HSE06 gives CrInO3 (100) [#62] (5.4 Å film) (remark: not the ground state) an electron affinity of 4.4 eV.

HSEsol predicts that MgNiO3 (100) [#62] (7.7 Å film) (remark: doubtful: this k-mesh is coarse for a metal) has a VBM depth below vacuum of 7.3 eV.

r²SCAN predicts that AuFe2Pd6 (010) [#69] (11.4 Å film) has a workfunction of 4.7 eV.

HSE06 gives an I dopant on a Se site (site 2 of 3) in Cd5Se3Te4Zn2 [#160] (1 in 9) a calculated HOMO-LUMO gap of 0.000 eV.

r²SCAN predicts that CSi3 [Pmmn] has a formation energy per atom of 0.1 eV atom⁻¹.

r²SCAN predicts that Pt2RhSn4 (10-11) [#166] (3.6 Å film) has a nearest-neighbor distance averaged over all atoms of 2.629 Å, a slab thickness d between the centres of the outermost atoms of 1.936 Å and a shortest interatomic distance d_min of 2.615 Å.

r²SCAN predicts that neutral H at an interstitial site in CaCoOS [#36] (32-atom cell, from the pure elements) has a defect formation energy of 0.8 eV.

MACE-MPA-0 (machine-learned potential) gives HKPd [#63] a K_0 of 17 GPa.

HSE06 predicts that the (10-10) surface of Sr3AuIn3Ge2 [P-62m] (19.6 Å film) has an electronic density of states near the Fermi level (within about 0.2 eV) of 0.265 states/eV per atom.

r2SCAN+D3(BJ)-ATM gives KLuO2 (11-20) [#166] (6.7 Å film) a surface energy per unit area of 1.4 J m⁻².

HSE06 gives CaIn7Ir2 (100) [#139] (4.6 Å film) a calculated band gap E_g of 0.0 eV.

PET-OMat-S (machine-learned potential) gives La2InGe [Amm2] a wavenumber of the lowest-lying optical phonon at the Brillouin zone centre (negative if imaginary) of 72.09 cm^-1.

MVS predicts that a slab cut parallel to the (100) plane of Au3Sn4 (about 8 Å thick (on the ordered crystal's own axes), with Bi for the outermost Sn) has an electronic density of states near the Fermi level (within about 0.2 eV) of 0.461 states/eV per atom.

PBEsol predicts that a Ge dopant on a Ga site (site 1 of 2) in AlB2GaN4 [#156] (25% Ge) (remark: doubtful: the moment doesn't fit the electron count, so bands are partly filled on this k-mesh) has a calculated widest band gap in the vicinity of the Fermi level of 0.364 eV and a calculated HOMO-LUMO gap of 0.000 eV.

RPA@PBEsol predicts that B4Co3Fe [#8] (remark: doubtful: it includes the strain energy of another functional's geometry) has a mixing energy relative to FeB and CoB in the Cmcm structure of 16.38 meV atom⁻¹.

PBEsol+DMFT predicts that Pt3V (0001) [#194] (8.9 Å film) has a calculated band gap E_g of 0.0 eV.

PBEsol predicts that SeTeU (110) [#62] (5.5 Å film) has a nearest-neighbor distance averaged over all atoms of 2.824 Å, a slab thickness d between the centres of the outermost atoms of 4.664 Å and a shortest interatomic distance d_min of 2.708 Å.

r²SCAN gives Cl4CsCu2Tl (100) [#23] (18.4 Å film) a surface energy per unit area of 0.1 J m⁻².

PBEsol predicts that Mn3O7Zn [#148] (remark: not the ground state) has a highest spin moment of any atom of 2.524 Bohr magnetons.

vdW-DF-cx predicts that Cu2InRh [#123] has an electronic density of states near the Fermi level (within about 0.4 eV) of 0.289 states/eV per atom.

r²SCAN gives nadorite (ClO2PbSb) (remark: doubtful: it includes the strain energy of another functional's geometry) a formation energy per atom of -1.5 eV atom⁻¹.

r2SCAN+rVV10 gives a Mn dopant on a vanadium site (site 1 of 3) in Al2N6Ti5V3 [#156] (16.7% Mn) (remark: doubtful) a spin polarization ratio near the Fermi energy of 8.93 %, a net spin magnetization integrated over the cell of 4.317 Bohr magnetons and a highest spin moment of any atom of 3.824 Bohr magnetons.

HSE06 gives As substituting for O (site 2 of 3) in Ba6O5F [C2/m] (1 in 15) a substitution energy of 3.4 eV.

optPBE-vdW predicts that Cs2F6H3Tl [#12] (remark: doubtful) has an orientationally averaged effective hole mass (harmonic average) of 4.357 m_e.

r2SCAN+rVV10 gives a Li dopant on a Pd site (site 3 of 7) in Cu3Pd13 [#38] (1 in 26) an electronic density of states near the Fermi level (within about 0.4 eV) of 1.250 states/eV per atom.

HSEsol predicts that LuAgTe2 [P-421m] has a calculated lowest direct band-gap energy E_dir of 1.419 eV.

optB88-vdW gives MoSe8TiW2 [#25] (remark: doubtful: the average over energy may be far from the value at the Fermi level itself, and can even change the other way) an electronic density of states near the Fermi level (within about 0.4 eV) of 0.339 states/eV per atom.

HISS gives In3La5 (101) [#140] (11.0 Å film) (remark: doubtful: it includes the strain energy of another functional's geometry) a surface energy per unit area of 0.9 J m⁻².

PBEsol predicts that a neutral Ga-on-Pd antisite defect in GaHfPdRu [#119] (32-atom cell, from the pure elements) has a defect formation energy of 1.7 eV.

vdW-DF3-opt2 predicts that GeTa2 [#140] has an electronic density of states near the Fermi level (within about 0.2 eV) of 0.601 states/eV per atom.

r²SCAN gives a Ca dopant on a Zr site in Co7Ge6Zr4 [#229] (1 in 8) (remark: doubtful: the average over energy may be far from the value at the Fermi level itself, and can even change the other way) an electronic density of states near the Fermi level (within about 0.4 eV) of 0.410 states/eV per atom.

MACE-MPA-0 (machine-learned potential) gives Au4CeGaZn [#119] a cell volume per atom of 19 Å³ per atom.